Relaxed structures from a DFT study of Mg on In's site next to interstitial H in InP (F-43m)

They can include metastable forms and reference structures, such as a clean host or a free molecule. Learned potentials proposed many of the starting structures, and made any amorphous part.

A periodic cell (HIn127MgP128), relaxed in HSE06:
257
Lattice="-11.8042 11.8042 11.8042 11.8042 -11.8042 11.8042 11.8042 11.8042 -11.8042" pbc="T T T"
P 13.277 7.377 -7.378
P 10.327 10.329 -7.379
P 7.376 13.28 -7.378
In 11.801 5.901 -5.903
In 17.707 5.897 -5.899
In 14.751 8.831 -5.88
In 8.852 8.853 -5.903
In 11.796 11.805 -5.898
In 8.846 14.756 -5.899
P 13.278 4.426 -4.427
P 10.328 7.378 -4.427
P 16.233 7.365 -4.414
P 7.379 10.333 -4.429
P 13.277 10.328 -4.427
P 4.425 13.28 -4.427
P 7.373 16.231 -4.424
In 17.707 2.949 -2.952
In 5.888 2.968 -2.965
In 11.802 2.952 -2.951
In 2.983 5.921 -2.971
In 8.849 5.904 -2.953
In 5.906 8.857 -2.953
In 11.802 8.853 -2.95
In 2.952 11.803 -2.951
In 8.852 11.805 -2.95
In 2.949 17.707 -2.951
In 14.753 5.894 -2.944
In 5.899 14.755 -2.95
P 13.278 1.477 -1.475
P 19.182 1.475 -1.477
P 10.325 4.427 -1.476
P 16.232 4.423 -1.472
P 4.448 4.45 -1.5
P 1.475 7.366 -1.476
P 7.385 7.387 -1.476
P 13.278 7.377 -1.475
P 4.426 10.327 -1.477
P 10.331 10.333 -1.476
P 1.478 13.278 -1.473
P 7.375 13.28 -1.475
P 4.424 16.231 -1.475
P 1.474 19.184 -1.476
Mg 2.614 3.288 -0.337
In 17.707 0.001 -0.001
In 8.854 2.949 0.001
In 14.755 2.95 0
In -0.02 5.921 0.032
In 5.888 5.916 -0.018
In 11.802 5.901 -0.001
In 2.944 8.85 -0.006
In 8.856 8.859 -0.001
In -0.001 11.803 0.001
In 5.9 11.803 -0.001
In 2.951 14.755 0
In 0 17.707 -0.001
H 3.814 2.076 0.863
P 13.279 -1.476 1.475
P 19.18 -1.476 1.474
P 10.331 1.476 1.475
P 16.231 1.477 1.473
P 22.125 1.476 1.475
P 7.379 4.441 1.464
P 13.278 4.426 1.474
P 1.451 4.45 1.498
P 4.425 7.385 1.474
P 10.33 7.381 1.473
P 1.474 10.327 1.475
P 7.377 10.33 1.474
P -1.476 13.28 1.474
P 4.424 13.278 1.473
P 1.475 16.231 1.474
P 4.426 19.178 1.475
P 1.46 22.13 1.464
P 4.631 1.268 1.681
In 17.705 -2.95 2.949
In 14.754 0.004 2.946
In 20.654 0.001 2.95
In -0.014 2.968 2.938
In 17.707 2.952 2.949
In 2.933 5.916 2.937
In 8.856 5.909 2.949
In 14.755 5.9 2.948
In 5.9 8.856 2.949
In 11.805 8.854 2.949
In 2.949 11.803 2.949
In 8.851 11.805 2.949
In 0.001 14.755 2.948
In 5.897 14.755 2.946
In -0.008 20.653 2.949
In 2.896 -0.077 3.027
In 8.868 -0.003 2.954
In 5.976 3.006 3.025
In 11.805 2.953 2.953
In -2.956 5.903 2.955
In -0.002 8.857 2.955
In 2.948 17.704 2.953
P 7.382 -4.433 4.431
P 13.28 -4.429 4.428
P 10.334 -1.48 4.431
P 16.231 -1.468 4.419
P 1.461 1.486 4.428
P 13.279 1.476 4.426
P -1.485 4.427 4.434
P 4.415 4.441 4.428
P 10.328 4.428 4.426
P 16.23 4.426 4.425
P 1.474 7.387 4.434
P 7.376 7.379 4.425
P 13.279 7.375 4.422
P -1.478 10.333 4.428
P 4.425 10.33 4.426
P 10.326 10.326 4.422
P -4.427 13.28 4.425
P 1.475 13.28 4.425
P 7.37 13.279 4.419
P -1.474 16.231 4.422
P 4.425 16.23 4.427
P 4.436 -1.508 4.458
P 7.407 1.466 4.456
In 11.808 -5.907 5.909
In 8.857 -2.955 5.906
In 14.753 -2.94 5.89
In 5.905 -0.003 5.918
In 11.808 -0.001 5.905
In 17.705 0.002 5.901
In 2.952 2.949 5.903
In 8.874 2.954 5.923
In 14.755 2.952 5.902
In -0.002 5.904 5.899
In 5.9 5.909 5.905
In 11.804 5.904 5.902
In 17.704 5.901 5.901
In 14.753 8.85 5.896
In -2.952 8.853 5.901
In 2.949 8.859 5.905
In 8.852 8.853 5.901
In 0 11.805 5.901
In 5.9 11.805 5.901
In 11.802 11.8 5.898
In -2.949 14.756 5.896
In 2.949 14.755 5.902
In 8.841 14.756 5.891
In -5.899 17.708 5.898
P 7.379 -7.378 7.38
P 13.279 -7.378 7.389
P 10.331 -4.429 7.38
P 16.239 -4.404 7.355
P 7.382 -1.481 7.384
P 13.28 -1.477 7.38
P -1.479 1.478 7.379
P 4.426 1.476 7.38
P 10.34 1.473 7.389
P 1.475 4.427 7.374
P 7.377 4.428 7.377
P 13.279 4.427 7.377
P -1.477 7.378 7.377
P 4.423 7.38 7.379
P 10.327 7.377 7.377
P 16.228 7.375 7.374
P -4.428 10.329 7.376
P 1.475 10.333 7.38
P 7.373 10.326 7.375
P 13.279 10.321 7.368
P -1.474 13.282 7.374
P 4.425 13.28 7.377
P 10.306 13.271 7.355
P -4.419 16.231 7.368
In -5.904 8.849 8.845
In -2.948 11.805 8.845
In 8.859 -5.907 8.858
In 5.902 -2.955 8.858
In 11.809 -2.958 8.858
In 2.949 -0.002 8.854
In 8.856 -0.001 8.858
In 0 2.952 8.851
In 5.903 2.953 8.854
In 11.811 2.953 8.86
In -2.952 5.901 8.851
In 2.95 5.901 8.851
In 8.852 5.904 8.854
In 0 8.853 8.851
In 5.9 8.854 8.854
In 11.802 8.856 8.851
In 2.951 11.806 8.854
In 8.849 11.8 8.851
P 10.34 -7.378 10.328
P 7.379 -4.429 10.329
P 4.426 -1.476 10.328
P 10.33 -1.477 10.329
P 1.475 1.477 10.327
P 7.377 1.476 10.328
P -1.476 4.426 10.327
P 4.425 4.426 10.327
P 10.328 4.427 10.329
P -4.427 7.377 10.326
P 1.475 7.377 10.327
P 7.373 7.375 10.328
P -7.389 10.326 10.314
P -1.476 10.328 10.326
P 4.425 10.33 10.329
P 10.319 10.321 10.328
P -4.425 13.29 10.314
In -5.827 11.727 11.749
In 8.855 -8.848 11.798
In 5.903 -5.902 11.805
In 2.949 -2.951 11.804
In 8.841 -2.94 11.802
In 0.001 0.002 11.804
In 5.897 0.004 11.804
In -2.952 2.95 11.803
In 2.951 2.95 11.804
In 8.852 2.952 11.804
In -5.901 5.9 11.802
In 0.007 5.894 11.802
In 5.899 5.9 11.804
In -2.93 8.831 11.8
In 8.847 8.85 11.803
In -8.852 8.851 11.806
In 2.951 8.853 11.803
In 0.001 11.802 11.802
P 7.378 -7.377 13.279
P 4.425 -4.427 13.278
P 10.305 -4.404 13.288
P 1.476 -1.474 13.279
P 7.37 -1.469 13.28
P -1.476 1.476 13.279
P 4.424 1.477 13.281
P -4.427 4.426 13.279
P 1.478 4.423 13.281
P 7.375 4.426 13.279
P -1.464 7.365 13.282
P 4.425 7.377 13.279
P 10.325 7.375 13.277
P -4.396 10.297 13.289
In 5.9 -2.95 14.754
In 2.949 0.001 14.756
In 8.852 0.002 14.754
In -0.001 2.949 14.756
In 5.9 2.952 14.756
In -2.948 5.897 14.756
In 2.952 5.902 14.756
In 8.852 5.901 14.753
In -5.9 8.837 14.758
In 0.004 8.849 14.756
P 7.373 -4.425 16.233
P 4.425 -1.476 16.229
P 1.474 1.475 16.231
P -1.474 4.426 16.232
P 4.426 4.427 16.231
P 7.379 7.38 16.226
In 5.901 0.001 17.703
In 2.945 2.957 17.708
P 4.425 1.476 19.174
In 2.934 0.013 20.643
In -0.019 2.918 20.638
P 1.452 1.453 22.109
In -0.014 0.013 23.591

A periodic cell (HIn127MgP128), relaxed in DD-r2SCAN (10.3% exact exchange):
257
Lattice="-11.784 11.784 11.784 11.784 -11.784 11.784 11.784 11.784 -11.784" pbc="T T T"
P 13.254 7.365 -7.365
P 10.309 10.312 -7.366
P 7.363 13.258 -7.365
In 5.896 5.894 -5.896
In 11.781 5.891 -5.892
In 17.677 5.887 -5.888
In 8.837 8.838 -5.892
In 14.726 8.816 -5.87
In 11.775 11.785 -5.887
In 8.831 14.731 -5.888
P 13.255 4.419 -4.419
P 10.31 7.366 -4.419
P 16.205 7.353 -4.407
P 7.366 10.315 -4.421
P 13.254 10.311 -4.419
P 4.417 13.257 -4.419
P 7.359 16.203 -4.416
In 5.879 2.964 -2.96
In 2.979 5.909 -2.963
In 11.782 2.947 -2.945
In 17.676 2.945 -2.946
In 8.834 5.894 -2.948
In 14.727 5.884 -2.938
In 5.895 8.842 -2.947
In 11.781 8.838 -2.945
In 2.947 11.783 -2.946
In 8.836 11.785 -2.944
In 5.888 14.73 -2.944
In 2.944 17.677 -2.945
P 13.255 1.475 -1.472
P 19.149 1.473 -1.474
P 4.442 4.44 -1.494
P 10.307 4.419 -1.473
P 16.204 4.416 -1.47
P 1.473 7.352 -1.472
P 7.373 7.375 -1.473
P 13.255 7.365 -1.473
P 4.418 10.31 -1.474
P 10.313 10.316 -1.473
P 1.476 13.255 -1.47
P 7.362 13.257 -1.472
P 4.417 16.204 -1.472
P 1.472 19.152 -1.473
Mg 2.62 3.271 -0.325
In 17.677 0.002 -0.001
In 8.839 2.944 0.002
In 14.729 2.945 0.001
In -0.018 5.909 0.034
In 5.879 5.906 -0.017
In 11.782 5.891 -0.001
In 2.94 8.835 -0.005
In 8.841 8.844 -0.001
In -0.001 11.783 0.001
In 5.89 11.783 -0.001
In 2.946 14.73 0.001
In 0 17.677 -0.001
H 3.809 2.083 0.864
P 13.256 -1.473 1.473
P 19.147 -1.473 1.472
P 10.313 1.473 1.473
P 16.203 1.475 1.471
P 22.087 1.473 1.473
P 1.451 4.44 1.497
P 7.367 4.434 1.462
P 13.255 4.418 1.472
P 4.418 7.372 1.473
P 10.313 7.368 1.471
P 1.471 10.31 1.473
P 7.364 10.312 1.472
P -1.474 13.257 1.472
P 4.417 13.256 1.471
P 1.473 16.204 1.472
P 4.418 19.146 1.473
P 1.457 22.092 1.462
P 4.621 1.27 1.676
In 11.788 -2.949 2.947
In 17.674 -2.945 2.944
In 8.852 -0.003 2.949
In 14.729 0.004 2.942
In 20.618 0.001 2.945
In 11.785 2.948 2.948
In 17.677 2.947 2.945
In -0.015 2.964 2.934
In 2.928 5.906 2.934
In 8.842 5.9 2.945
In 14.73 5.89 2.943
In 5.89 8.841 2.945
In 11.785 8.839 2.945
In 2.944 11.782 2.945
In 8.836 11.785 2.944
In 0.001 14.729 2.943
In 5.887 14.73 2.942
In 2.943 17.675 2.948
In -0.009 20.618 2.945
In 2.888 -0.075 3.021
In 5.966 3.003 3.021
In -2.951 5.894 2.95
In -0.002 8.842 2.95
P 7.369 -4.425 4.424
P 13.257 -4.421 4.421
P 19.15 -4.417 4.415
P 4.427 -1.503 4.449
P 10.316 -1.477 4.424
P 16.203 -1.466 4.412
P 1.457 1.485 4.422
P 7.394 1.464 4.449
P 13.256 1.473 4.419
P -1.484 4.42 4.427
P 4.407 4.434 4.422
P 10.31 4.421 4.419
P 16.202 4.418 4.417
P 1.472 7.375 4.427
P 7.363 7.366 4.418
P 13.256 7.362 4.414
P -1.476 10.315 4.421
P 4.418 10.312 4.419
P 10.308 10.309 4.415
P -4.419 13.258 4.418
P 1.473 13.257 4.417
P 7.357 13.256 4.412
P -1.471 16.203 4.414
P 4.418 16.203 4.419
In 11.789 -5.897 5.899
In 8.841 -2.95 5.896
In 14.728 -2.935 5.881
In 5.894 -0.003 5.907
In 11.788 -0.001 5.896
In 17.674 0.002 5.891
In 2.947 2.944 5.894
In 8.859 2.95 5.914
In 14.73 2.947 5.892
In -0.003 5.894 5.889
In 5.89 5.9 5.896
In 11.784 5.894 5.892
In 17.674 5.891 5.891
In -2.947 8.838 5.892
In 2.944 8.844 5.896
In 8.837 8.838 5.892
In 14.728 8.835 5.886
In 0.001 11.785 5.891
In 5.89 11.785 5.891
In 11.782 11.78 5.888
In -2.943 14.731 5.886
In 2.944 14.73 5.892
In 8.826 14.731 5.881
P 16.211 -4.397 7.343
P 10.289 13.249 7.343
P 7.366 -7.365 7.367
P 13.257 -7.365 7.377
P 10.313 -4.421 7.368
P 7.369 -1.477 7.371
P 13.257 -1.475 7.368
P -1.477 1.476 7.368
P 4.418 1.473 7.368
P 10.322 1.47 7.377
P 1.472 4.419 7.362
P 7.364 4.421 7.365
P 13.257 4.42 7.365
P -1.474 7.366 7.365
P 4.416 7.368 7.368
P 10.31 7.365 7.365
P 16.2 7.363 7.362
P -4.421 10.312 7.364
P 1.472 10.316 7.368
P 7.36 10.309 7.363
P 13.256 10.303 7.355
P -1.471 13.26 7.362
P 4.418 13.258 7.365
P -4.411 16.203 7.355
In 8.845 -5.897 8.843
In 11.789 -2.953 8.844
In 5.893 -2.949 8.843
In 2.943 -0.002 8.84
In 8.841 -0.001 8.843
In 0 2.947 8.837
In 5.893 2.948 8.84
In 11.791 2.948 8.846
In -2.947 5.891 8.836
In 2.944 5.891 8.837
In 8.837 5.894 8.839
In -5.894 8.834 8.83
In 0 8.838 8.836
In 5.89 8.839 8.84
In 11.782 8.841 8.836
In -2.942 11.785 8.83
In 2.946 11.787 8.84
In 8.834 11.78 8.837
P 10.323 -7.365 10.312
P 7.366 -4.421 10.311
P 4.418 -1.473 10.311
P 10.313 -1.475 10.312
P 1.473 1.475 10.31
P 7.365 1.473 10.311
P -1.474 4.419 10.31
P 4.417 4.418 10.31
P 10.311 4.42 10.311
P -4.42 7.365 10.309
P 1.473 7.365 10.31
P 7.36 7.362 10.311
P -7.377 10.308 10.296
P -1.474 10.311 10.309
P 4.418 10.313 10.312
P 10.301 10.303 10.311
P -4.417 13.268 10.296
In -5.818 11.709 11.727
In 8.84 -8.832 11.778
In 5.892 -5.892 11.785
In 2.944 -2.946 11.784
In 8.826 -2.935 11.782
In 0.001 0.003 11.784
In 5.887 0.004 11.784
In -2.947 2.946 11.783
In 2.946 2.945 11.784
In 8.837 2.947 11.784
In -5.891 5.891 11.782
In 0.007 5.884 11.782
In 5.889 5.89 11.785
In -8.837 8.837 11.786
In -2.925 8.816 11.78
In 2.946 8.838 11.783
In 8.831 8.835 11.783
In 0.001 11.782 11.782
P 7.365 -7.364 13.257
P 4.418 -4.419 13.256
P 10.288 -4.397 13.265
P 1.473 -1.471 13.257
P 7.357 -1.466 13.258
P -1.474 1.474 13.257
P 4.417 1.475 13.258
P -4.419 4.419 13.257
P 1.476 4.416 13.259
P 7.363 4.418 13.257
P -1.462 7.353 13.26
P 4.417 7.365 13.257
P 10.307 7.363 13.254
P -4.39 10.281 13.266
In 5.889 -2.945 14.729
In 2.944 0.002 14.731
In 8.836 0.002 14.729
In -0.001 2.945 14.731
In 5.89 2.947 14.731
In -2.943 5.887 14.731
In 2.946 5.892 14.731
In 8.836 5.891 14.729
In -5.89 8.823 14.733
P 7.36 -4.417 16.205
P 4.418 -1.473 16.202
P 1.471 1.473 16.204
P -1.471 4.419 16.205
P 4.418 4.42 16.204
In 5.89 0.001 17.673
In 2.94 2.952 17.679
P 4.418 1.473 19.142
In 2.928 0.013 20.608
In -0.018 2.913 20.605
P 1.451 1.45 22.074
In -0.015 0.013 23.551

A periodic cell (HIn127MgP128), relaxed in r2SCAN:
257
Lattice="-11.8135 11.8135 11.8135 11.8135 -11.8135 11.8135 11.8135 11.8135 -11.8135" pbc="T T T"
P 13.287 7.383 -7.383
P 10.335 10.338 -7.384
P 7.381 13.291 -7.383
In 5.91 5.908 -5.91
In 11.811 5.906 -5.907
In 17.721 5.902 -5.903
In 14.763 8.838 -5.885
In 8.859 8.861 -5.907
In 11.805 11.815 -5.902
In 8.853 14.768 -5.903
P 13.288 4.43 -4.43
P 10.336 7.384 -4.43
P 16.246 7.371 -4.418
P 7.385 10.341 -4.432
P 13.287 10.337 -4.43
P 4.428 13.291 -4.43
P 7.378 16.244 -4.427
In 5.893 2.971 -2.967
In 11.811 2.954 -2.953
In 17.721 2.952 -2.953
In 2.987 5.923 -2.97
In 8.856 5.909 -2.955
In 5.91 8.864 -2.955
In 11.811 8.86 -2.952
In 2.954 11.812 -2.953
In 8.858 11.815 -2.952
In 5.903 14.767 -2.952
In 2.952 17.722 -2.953
In 14.764 5.899 -2.945
P 13.289 1.478 -1.476
P 19.197 1.477 -1.478
P 4.451 4.45 -1.496
P 10.333 4.43 -1.477
P 16.245 4.427 -1.473
P 1.477 7.371 -1.476
P 7.391 7.393 -1.477
P 13.288 7.383 -1.476
P 4.429 10.336 -1.477
P 10.339 10.342 -1.477
P 1.479 13.288 -1.473
P 7.381 13.291 -1.476
P 4.428 16.245 -1.476
P 1.475 19.2 -1.477
Mg 2.628 3.277 -0.325
In 17.721 0.002 -0.001
In 8.861 2.952 0.002
In 14.766 2.953 0.001
In -0.017 5.923 0.034
In 5.893 5.921 -0.018
In 11.811 5.906 -0.001
In 2.947 8.857 -0.006
In 8.863 8.867 -0.001
In -0.001 11.812 0.001
In 5.904 11.812 -0.001
In 2.953 14.767 0.001
In 0 17.722 -0.001
H 3.819 2.088 0.867
P 13.289 -1.477 1.477
P 19.195 -1.477 1.476
P 10.339 1.477 1.476
P 16.244 1.478 1.475
P 22.143 1.477 1.476
P 1.457 4.449 1.499
P 7.385 4.446 1.465
P 13.288 4.429 1.475
P 4.429 7.391 1.476
P 10.339 7.387 1.474
P 1.475 10.336 1.476
P 7.383 10.338 1.476
P -1.477 13.291 1.476
P 4.428 13.289 1.475
P 1.477 16.245 1.475
P 4.429 19.194 1.476
P 1.46 22.147 1.465
P 4.634 1.272 1.682
In 14.766 0.004 2.949
In -0.014 2.971 2.94
In 2.935 5.921 2.941
In 5.902 14.767 2.949
In 11.817 -2.957 2.955
In 17.719 -2.952 2.952
In 2.894 -0.075 3.028
In 8.874 -0.003 2.956
In 20.67 0.001 2.952
In 5.981 3.011 3.029
In 11.814 2.955 2.955
In 17.721 2.954 2.952
In -2.958 5.908 2.957
In 8.864 5.915 2.952
In 14.767 5.905 2.95
In -0.002 8.864 2.958
In 5.905 8.863 2.952
In 11.814 8.861 2.952
In 2.952 11.812 2.952
In 8.858 11.815 2.952
In 0.001 14.767 2.951
In 2.951 17.719 2.956
In -0.009 20.669 2.953
P 7.387 -4.435 4.435
P 13.29 -4.432 4.432
P 19.198 -4.428 4.426
P 10.342 -1.481 4.435
P 16.243 -1.47 4.423
P 1.46 1.489 4.433
P 13.289 1.477 4.43
P -1.487 4.431 4.438
P 4.417 4.446 4.433
P 10.336 4.432 4.43
P 16.242 4.429 4.428
P 1.475 7.393 4.438
P 7.382 7.385 4.429
P 13.289 7.38 4.425
P -1.48 10.341 4.432
P 4.429 10.338 4.43
P 10.334 10.335 4.426
P -4.431 13.291 4.429
P 1.477 13.291 4.428
P 7.376 13.29 4.423
P -1.475 16.244 4.426
P 4.429 16.244 4.431
P 4.438 -1.506 4.46
P 7.413 1.468 4.46
In 11.818 -5.912 5.915
In 8.863 -2.957 5.911
In 14.765 -2.943 5.896
In 5.909 -0.003 5.922
In 11.817 -0.001 5.91
In 17.719 0.002 5.906
In 2.954 2.952 5.908
In 8.881 2.957 5.928
In 14.766 2.954 5.907
In -0.002 5.909 5.904
In 5.905 5.915 5.911
In 11.814 5.909 5.907
In 17.718 5.905 5.906
In -2.954 8.861 5.906
In 2.952 8.867 5.91
In 8.859 8.861 5.906
In 14.765 8.856 5.9
In 0.001 11.815 5.906
In 5.904 11.814 5.906
In 11.811 11.809 5.903
In -2.951 14.768 5.901
In 2.952 14.767 5.907
In 8.849 14.769 5.896
P 7.385 -7.384 7.386
P 13.29 -7.384 7.397
P 10.339 -4.432 7.386
P 16.251 -4.408 7.362
P 7.387 -1.481 7.389
P 13.29 -1.479 7.386
P -1.481 1.479 7.386
P 4.429 1.477 7.386
P 10.348 1.474 7.396
P 1.476 4.431 7.38
P 7.383 4.432 7.384
P 13.29 4.431 7.384
P -1.478 7.384 7.384
P 4.427 7.387 7.386
P 10.335 7.383 7.383
P 16.24 7.381 7.38
P -4.432 10.338 7.382
P 1.476 10.341 7.386
P 7.379 10.335 7.381
P 13.289 10.328 7.374
P -1.475 13.293 7.38
P 4.429 13.291 7.383
P 10.314 13.282 7.362
P -4.423 16.244 7.374
In 8.867 -5.912 8.866
In 5.907 -2.957 8.865
In 11.818 -2.961 8.866
In 2.951 -0.002 8.862
In 8.863 -0.001 8.865
In 0 2.954 8.859
In 5.908 2.955 8.862
In 11.82 2.955 8.868
In -2.954 5.906 8.858
In 2.952 5.906 8.859
In 8.859 5.909 8.861
In -5.908 8.856 8.852
In 0 8.86 8.858
In 5.905 8.861 8.862
In 11.811 8.863 8.858
In -2.95 11.814 8.852
In 2.953 11.816 8.862
In 8.856 11.809 8.859
P 10.349 -7.384 10.337
P 7.385 -4.432 10.337
P 4.429 -1.477 10.337
P 10.339 -1.479 10.337
P 1.477 1.478 10.336
P 7.383 1.477 10.337
P -1.477 4.43 10.336
P 4.428 4.43 10.336
P 10.336 4.431 10.337
P -4.431 7.383 10.335
P 1.476 7.383 10.336
P 7.378 7.38 10.337
P -7.396 10.334 10.321
P -1.477 10.337 10.335
P 4.429 10.339 10.338
P 10.326 10.328 10.336
P -4.428 13.302 10.321
In 8.862 -8.854 11.808
In 5.907 -5.907 11.815
In 2.952 -2.953 11.814
In 8.849 -2.943 11.812
In 0.001 0.003 11.814
In 5.902 0.004 11.814
In -2.954 2.953 11.813
In 2.953 2.953 11.814
In 8.859 2.954 11.814
In -5.905 5.905 11.812
In 0.007 5.899 11.812
In 5.903 5.905 11.814
In -2.933 8.839 11.81
In -8.859 8.858 11.815
In 2.953 8.86 11.813
In 8.853 8.857 11.813
In -5.833 11.739 11.755
In 0.001 11.811 11.812
In 11.799 11.826 11.795
P 7.384 -7.383 13.29
P 4.429 -4.43 13.289
P 10.315 -4.408 13.299
P 1.477 -1.475 13.29
P 7.376 -1.47 13.291
P -1.477 1.478 13.29
P 4.428 1.478 13.291
P -4.43 4.43 13.29
P 1.479 4.427 13.292
P 7.381 4.429 13.29
P -1.465 7.371 13.293
P 4.428 7.384 13.29
P 10.333 7.381 13.288
P -4.401 10.307 13.299
In 5.904 -2.952 14.766
In 2.952 0.002 14.769
In 8.858 0.002 14.766
In -0.001 2.952 14.768
In 5.904 2.954 14.769
In -2.951 5.902 14.768
In 2.954 5.907 14.768
In 8.858 5.905 14.766
In -5.905 8.845 14.77
P 7.379 -4.428 16.246
P 4.429 -1.477 16.242
P 1.475 1.477 16.245
P -1.475 4.43 16.246
P 4.429 4.431 16.245
In 5.905 0.001 17.718
In 2.947 2.959 17.723
P 4.429 1.477 19.19
In 2.935 0.012 20.659
In -0.017 2.919 20.657
P 1.456 1.454 22.131
